Simulation summary

[hybrid DFT (HSE06)] La₂LuO₆Sc (P2₁/c, No. 14): calculated minimum direct band gap = 6.117 eV
[DFT (r2SCAN)] La2S3 (Fddd): calculated minimum direct band gap = 2.775 eV [measured: La2S3 (γ, Th3P4-defect structure, I-43d): optical gap = 2.8 eV]
[r2SCAN+rVV10] PtS₂Se₂Sn (P3m1, No. 156): calculated minimum direct band gap = 1.286 eV
[GW (G₀W₀@LDA)] AsCa₂NaRbSb (P4mm, No. 99): calculated minimum direct band gap = 1.504 eV
[GW (G₀W₀@HSE06)] BBaO₃ (P1, No. 1): calculated minimum direct band gap = 6.868 eV
[hybrid DFT (HSE06)] As₂LuNaO₇ (C2, No. 5), on the lattice of NaScAs2O7: calculated minimum direct band gap = 5.936 eV
[hybrid DFT (HSE06)] AlInO₃ (R3m, No. 160), -1.2% biaxial strain in the (11-20) plane: calculated minimum direct band gap = 4.246 eV
[hybrid DFT (HSE06)] K2NiF4-type Ba₂O₄Sn: calculated minimum direct band gap = 4.724 eV
[hybrid DFT (HSE06)] Mg2SiO4 (P-3m1), +1.2% uniaxial strain along [1-100]: calculated minimum direct band gap = 6.630 eV [measured: unstrained Mg2SiO4 (forsterite, Pnma): band gap = 8.8 eV]
[evGW0@r2SCAN] AlCd₂KSe₄ (I4̄, No. 82), at 2 GPa: calculated minimum direct band gap = 2.640 eV
[hybrid DFT (HSE06)] Hg2CdSTe2 (Cm), on the lattice of Hg2ZnSTe2: calculated minimum direct band gap = 0.512 eV
[DD-r2SCANH] PSeCl (P21/m): calculated minimum direct band gap = 1.174 eV
[DD-PBE0] C₂Mg (P4₂/mnm, No. 136): calculated minimum direct band gap = 4.570 eV
[hybrid DFT (HSE06)] Br₃ClHgRb₂ (Cm, No. 8), on the lattice of K2HgBr3Cl: calculated minimum direct band gap = 3.629 eV
[HSE06+D3] SSeSi (C2/m, No. 12), -4.5% biaxial strain in the (001) plane: calculated minimum direct band gap = 3.616 eV, strain energy per atom = 24.27 meV per atom, mean in-plane normal stress in the tension-positive convention = -3.238 GPa
[rev-vdW-DF2] HNTi (F4̄3m, No. 216): calculated minimum direct band gap = 0.471 eV